Calculated properties

| compound | space group | method | V/N [Å³ per atom] |
|---|---|---|---|
| CsTiICl$_2$ | P4/mmm | SevenNet-l3i5 (machine-learned potential) | 31.8 |